First-principles data

Within GGA-PBEsol, Y2CoAg (P4/mmm, No. 123) is found to have a lattice constant a of 3.355 Å and a lattice constant c of 7.272 Å.